{"compound": "La₂SiO₄(CN₂)", "space_group": "No. 14", "system": "holes in the valence band", "method": "HSE06 + spin-orbit coupling", "thermopower at 900 K for a doping level of 1e+18 cm⁻³ [uV/K]": 792, "thermopower at 900 K for a doping level of 1e+19 cm⁻³ [uV/K]": 594, "thermopower at 900 K for a doping level of 1e+20 cm⁻³ [uV/K]": 396, "thermopower at 900 K for a doping level of 1e+21 cm⁻³ [uV/K]": 202}
{"compound": "Tb2Ti2O7", "space_group": "Fd-3m", "system": "electrons", "method": "hybrid DFT (HSE06)", "thermopower at 900 K for a doping level of 1e+18 cm⁻³ [uV/K]": -794, "thermopower at 900 K for a doping level of 1e+19 cm⁻³ [uV/K]": -596, "thermopower at 900 K for a doping level of 1e+20 cm⁻³ [uV/K]": -400, "thermopower at 900 K for a doping level of 1e+21 cm⁻³ [uV/K]": -223}